## Si₃N₄(0001) (β phase, NH₂: 6.0 nm⁻², NH: 6.0 nm⁻²), Cl atom (in Cl3Zr; bonded to Zr; accepting an H bond from N; one of 2 alike) of the adsorbed product of the step N-H* + ZrCl4 → N-ZrCl3* + HCl, adsorbate coverage of 0.67 per nm²
r2SCAN ΔSCF on r2SCAN+rVV10 geometries results
remark: not checked against measurements; the product may have lower forms
ΔE_B(Cl 2p3/2) relative to Zr-bonded Cl in ZrCl₄ gas: -4.47 eV
initial-state component of the Cl 2p3/2 binding energy shift with respect to Cl bound to Zr in gaseous ZrCl₄: -3.44 eV
final-state contribution to the Cl 2p3/2 core-level shift relative to Cl bonded to Zr in gas-phase ZrCl₄: -1.03 eV

## α-cristobalite SiO₂(101) surface with a single-silanol density of 4.9 nm⁻², reaction O-H* + Si(nPr)Cl3 → O-SiCl3* + C3H8 (first ligand exchange), 1.63 nm² supercell
r2SCAN+rVV10 results
ZPE(TS) − ZPE(adsorbed state): -0.12 eV
zero-point correction to E_TS, with the separated reactants as the zero of energy: -0.10 eV
ΔE_ZPE of adsorption, prior to reaction: 0.02 eV
zero-point energy correction to the reaction energy from the separated reactants to the separated products: 0.00 eV

## an isolated pair of neutral Ru and Ir atoms, lowest electronic state found, relative to the separate atoms
scalar-relativistic MP2 results
remark: not checked against measurements; lacks spin-orbit coupling, which matters here
interaction energy at a separation of 1.1 Å: 144.1 eV
interaction energy at a separation of 1.2 Å: 85.16 eV
interaction energy at a separation of 1.3 Å: 48.96 eV
interaction energy at a separation of 1.4 Å: 26.67 eV

## oxidation of the Si-Si bond in the SiGe cluster model SiH₂(OH)-Si(SiH₃)(GeH₃)₂ by aqueous H₂O₂, reactants plus 3 explicit H2O, etchant conc. 1 M, multistep oxidative route
PBE0-D3(BJ)/SMD//B3LYP-D4 results
remark: this method missed its lab check; the change with temperature is unreliable
log10 k (Eyring, per bond, k in s⁻¹, 80 °C, 1 M etchant): 0.0

## O vacancy near the SiO₂/4H-SiC(11̄00) interface, a-SiO₂ side, 0.3 Å from interface 2, site with 2 Si nearest neighbors
HISS results
remark: one site in one model; the same calculation in HSE06 missed its lab check
ε(+2/0) − E_VBM, 4H-SiC: 0.50 eV

## amorphous-phase InGaZnO₄, In atom (with a share of the trapped electrons; neighbours O at 2.15, 2.25, 2.29 and 2.31 Å; nearest metal Zn at 2.88 Å; 2.98 Å from the defect) at interstitial H (charge -1; as a hydroxyl; nearest metals Zn at 2.3 Å, Ga at 2.3 Å, Ga at 2.5 Å, Ga at 2.6 Å and Zn at 2.9 Å)
r²SCAN results
remark: a learned potential made the glass; it may ionize in a larger cell; metals trap two of the electrons, and in HSE06 such forms are almost never as stable as charge +1
increase in s-electron count within the atomic sphere relative to the same atom without the defect: 0.21

## gaseous (tert-butylimido)tris(diethylamido)niobium (Nb(NtBu)(NEt2)3), C atom (bonded to 3 H and C; the higher in binding energy of 2 such; one of 6 alike), isolated molecular species
r2SCAN ΔSCF on r2SCAN+rVV10 geometries results
remark: its lab check passed, but lacked some of these elements
C 1s CEBE (vs. vacuum, calibrated to one measured line): 289.95 eV
carbon 1s core-electron binding energy shift (ΔCEBE) from C bonded to 4 H in gaseous CH₄: -0.90 eV
ΔBE_initial(C 1s) vs. C bonded to 4 H in CH₄(g): 0.11 eV
final-state term of ΔBE(C 1s) vs. gas-phase CH₄ (reference C bonded to 4 H): -1.01 eV

## gaseous OsS3⁻, anion of: osmium trisulfide
ωB97M-V//ωB97X-D3(BJ) results
ground-state multiplicity: 2